DFT results

| Compound | Space group | System | Theory | Remark | Result |
|---|---|---|---|---|---|
| MnP-type ruthenium arsenide | - | - | DFT (r2SCAN) | - | bulk modulus K 188 GPa |
| ScN3O9 | P21/c, #14 | - | r2SCAN+rVV10 | - | single-crystal elastic constant C44 12.8 GPa; single-crystal elastic constant C55 9.9 GPa; single-crystal elastic constant C66 20.2 GPa; single-crystal elastic constant C15 3.0 GPa; single-crystal elastic constant C25 -5.6 GPa; single-crystal elastic constant C35 1.4 GPa |
| Ca2RhN2 | I4/mmm | - | DFT (r2SCAN) | - | Im ε_inter at ħω = 3 eV 8.5; Im ε_inter at ħω = 5 eV 2.7 |
| Ga5Ag3La2 | Ibam, #72 | - | DFT (r2SCAN) | - | La 5d partial density of states at the Fermi level per eV per La atom 0.85; La 4f partial density of states at the Fermi level per eV per La atom 0.088; Ag 4d partial density of states at the Fermi level per eV per Ag atom 0.079; Ga 4s partial density of states at the Fermi level per eV per Ga atom 0.032; Ga 4p partial density of states at the Fermi level per eV per Ga atom 0.35 |
| YMgZn11 | C2/m | - | DFT (r2SCAN) | metallic, and in good metals electrons carry most of the heat | bulk modulus divided by modulus of rigidity 1.52; longitudinal wave speed cL 4.85 km s⁻¹; vt 2.87 km s⁻¹; Debye sound velocity vD 3.18 km s⁻¹; Debye temperature 378 K; lower limit of lattice thermal conductivity 0.94 W/m·K |
| KMnMo2O8 | P-1 | - | r2SCAN+U | - | closest Mo–O contact distance 1.72 angstrom; closest Mn–O contact distance 1.90 angstrom; closest K–O contact distance 2.77 angstrom |
| Ga2Np | P6/mmm, #191 | - | DFT (r2SCAN) | - | volume 21.7 A^3/atom |
| NbVGaC | P63mc | - | DFT (r2SCAN) | - | Ga 4p electron count per atom (filled states) 2.2; EF-referenced center of mass of the occupied Ga 4p partial DOS -3.17 eV; C 2p electron count per atom (filled states) 3.2; EF-referenced center of mass of the occupied C 2p partial DOS -4.64 eV |
| Al2IrV | P4/mmm, #123 | - | DFT (r2SCAN) | - | Al NQCC (absolute value) 1.93 MHz; highest NQR transition frequency for Al 0.578 MHz |
| Pt6NiV | P4/mmm, #123 | - | DFT (r2SCAN) | - | V 3d partial density of states at the Fermi level per eV per V atom 1.23; Ni 3d partial density of states at the Fermi level per eV per Ni atom 1.14; Pt 5d partial density of states at the Fermi level per eV per Pt atom 0.86 |
| CsSb4F13 | I-4, #82 | antimony-121 Mössbauer spectra | DFT (r2SCAN) | - | isomer shift (IS) at the Sb site relative to InSb -6.48 mm/s; eQV_zz(Sb) 16.39 mm/s; Vzz at the Sb nucleus -37.4 ×10²¹ V/m²; asymmetry parameter of the electric field gradient at Sb 0.13 |
| La6P5Se | C2/m | - | r2SCAN+rVV10 | - | volume 27.7 A^3/atom |
| GaRu2Sc | Fm-3m, #225 | - | DFT (r2SCAN) | - | volume 14.8 A^3/atom |
| Ga2EuTe4 | Cccm, #66 | - | r2SCAN+rVV10 | - | Eu 5d partial density of states at the Fermi level per eV per Eu atom 0.007; Eu 4f partial density of states at the Fermi level per eV per Eu atom 1.55; Ga 4s partial density of states at the Fermi level per eV per Ga atom 0.004; Ga 4p partial density of states at the Fermi level per eV per Ga atom 0.002; Te 5s partial density of states at the Fermi level per eV per Te atom 0.00; Te 5p partial density of states at the Fermi level per eV per Te atom 0.008 |
| LiPbGdSe3 | C2/m | - | r2SCAN+rVV10 | - | closest Li–Se contact distance 2.62 angstrom; closest Gd–Se contact distance 2.85 angstrom; closest Pb–Se contact distance 3.06 angstrom |
| AlZnBaSi2 | I-4m2, #119 | - | DFT (r2SCAN) | - | plasma frequency 4.19 eV; √⟨v_F²⟩ 5.98 ×10⁵ m/s; interconnect figure of merit ρλ 19.4 ×10⁻¹⁶ Ω m²; lowest plasma frequency ωp 3.27 eV; maximum Drude plasma frequency 4.59 eV; ρ0λ along the best axis 17.5 ×10⁻¹⁶ Ω m² |